compound; symmetry; system; method; remark; result
infinite-layer CoSrO2; -; -; WC; doubtful: it includes the strain energy of another functional's geometry; enthalpy of formation -1.87 eV per atom
Al2GeI2; -; two-dimensional crystal, bilayer, 0° twist, I atop I; r²SCAN+D3(BJ); -; work function Φ 4.48 eV
Sb2FeGaO6; R3, #146; -; HSE03; not the ground state; net magnetization 0.50 μ_B/atom
Cd2SeSO8; Amm2, #38; SL with (m, n) = (1, 1); MACE-MPA-0 (machine-learned potential); -; Debye temperature from elastic constants 308.2 K
NaKH2O2; Pm, #6; -; RPBE; -; enthalpy of formation -1.28 eV per atom
CuLiClBr; Pm, #6; SL with (m, n) = (1, 1); DFT (LDA); -; mean atomic volume 20.3 Å³/atom
NbTaTiHfN4; P2, #3; SL with (m, n) = (2, 2); LAK; doubtful: it includes the strain energy of another functional's geometry; enthalpy of formation -1.37 eV per atom
SnInAu3Ag3; P-6m2, #187; SL with (m, n) = (1, 1); DFT-r2SCAN; -; mean atomic volume 18.7 Å³/atom
GaInSe2; -; two-dimensional crystal; PBE+D3(BJ); doubtful; electron affinity 4.40 eV
SnAu2Lu2Ge; P3m1, #156; SL with (m, n) = (2, 2); DFT (LDA); -; "density 12.81 g/cm³; mean nearest-neighbour (NN) spacing 2.739 angstrom; lattice constant a 4.456 angstrom; lattice constant c 14.10 angstrom; avg. distance from Ge to its 10 NNs 2.925 angstrom; avg. distance from Sn to its 10 NNs 2.989 angstrom"
CoPd3SeSTe2; P3m1, #156; SL with (m, n) = (1, 1); PBEsol+SOC; -; density of states N(E) averaged over approximately EF ± 0.4 eV 0.702 states/eV per atom
Ga4PAsBiSb; Cm; 1 + 1 superlattice; DFT-PBEsol; -; enthalpy of formation -0.12 eV per atom
PtNiFe4B6; C2/m, #12; SL with (m, n) = (2, 2); DFT-PBE; doubtful: the average over energy may be far from the value at the Fermi level itself, and can even change the other way; "density of states N(E) averaged over approximately EF ± 0.4 eV 0.551 states/eV per atom; spin polarisation near the Fermi level -24.61 %"
Zn3Mg3SSe5; Cm, #8; SL with (m, n) = (1, 1); DFT (LDA); -; directionally averaged hole effective mass (harmonic mean) 0.409 m₀
antimony telluride; -; two-dimensional crystal; PBE+D3; -; calculated lowest direct bandgap 1.012 eV
tungsten dioxide; -; two-dimensional crystal, bilayer, parallel stacking, O above a hollow site; DFT (LDA); -; electron affinity 5.34 eV